Simulation summary

## AgFeGa2Rh4 (P4/mmm)
MS1 results
electronic DOS in a window of about ±0.4 eV centered on the Fermi energy: 0.495 states/eV per atom
spin polarisation in the vicinity of the Fermi level: -10.18 %
highest spin magnetic moment among all atomic sites: 3.328 Bohr magnetons

## Si2Ta (P3_212)
OFR2 results
electronic DOS in a window of about ±0.4 eV centered on the Fermi energy: 0.296 states/eV per atom

## AsNb8P7 (Amm2), Se-for-P substitution (Se_P) (site 4 of 5), 1 of 14 replaced
r2SCAN meta-GGA results
cell parameter a: 3.357 Å
unit cell dimension b: 6.735 Å
c: 23.02 Å
average of the 6 shortest interatomic distances from the doping site: 2.597 Å
relative change in volume per atom: 0.613 %

## Hf2Ti2S5Se3 (Pm), Bi substituting for Se (site 1 of 3), 1 in 6
rev-vdW-DF2 results
calculated energy of the lowest unoccupied state relative to the highest occupied state: 0.000 eV

## Ga2Al6N4Sb3As (Cm)
DFT (PBEsol) results
remark: doubtful: the cell and its end members may not have kept one structure
E_mix (ref. GaAl3N2Sb2 and GaAl3N2As2, both Cmm2): 19.21 meV/atom

## rhombohedral InSe
HSE06+D3(BJ) results
calculated max. energy gap near EF: 1.192 eV
calculated energy of the lowest unoccupied state relative to the highest occupied state: 1.192 eV
lab value: band gap 1.25 eV (γ, single crystal, 298 K, PL peak energy, exfoliated multilayer flake about 20 nm thick, photoluminescence)

## Ge3OZr5 (P6_3/mcm), neutral O vacancy (V_O), periodic cell with 36 atoms
HSE06 hybrid DFT results
electronic DOS in a window of about ±0.4 eV centered on the Fermi energy: 0.355 states/eV per atom

## HfZnZr4(110) slab (P4/mmm), d_slab = 8.9 Å
optB88-vdW results
calculated energy band gap: 0.00 eV